Computed values

- Si dangling-bond defect of the Si_2O≡Si type near the interface of HfSiO₄ on Si(001), 0.7 Å into the Si from interface 1, the upper (001) face of Si against HfSiO4, total charge +1, reaction: Si-H + H on an anion → bare Si + H2: DFT (r2SCAN) (remark: one path at one site in one model; the same calculation in HSE06 missed its lab check) ΔE_TS relative to a lone neutral dangling bond, H₂ gas and a hole at E_v of Si 0.10 eV, product-state energy referenced to the neutral dangling bond alone, gaseous H₂ and a hole at the valence band edge of Si -0.03 eV